First-principles data

Crystal	Symmetry	Case	Method	Remark	Result
Y3Au2Si	P4/mmm	-	GGA-PBEsol	-	volume 22.0 Å³ per atom
CuAl4	R-3m	-	EAM (force field)	without LO-TO splitting	highest zone-center phonon frequency 292 cm⁻¹
TaVAl2	P4/mmm	-	r²SCAN+SOC	-	volume 15.4 Å³ per atom
ordered K0.5Na0.5InBr2	P2/m	-	GGA-PBEsol	without LO-TO splitting	highest zone-center phonon frequency 141 cm⁻¹
Sc2Hf2O7	Fd-3m	-	SevenNet-l3i5 (machine-learned potential)	-	formation energy -3.34 eV per atom
ordered Mg0.25Zn0.75S0.75Se0.25	P3m1	with the lattice vectors of CdZn3S3Se	DD-RSH-CAM	-	theoretical smallest direct gap 3.393 eV
Ta3W2Nb	P4/mmm	-	HSE	-	density of states within about 0.2 eV of the Fermi level 0.779 states/eV per atom
Sc3CoAu2	P4/mmm	-	r²SCAN	-	volume 18.1 Å³ per atom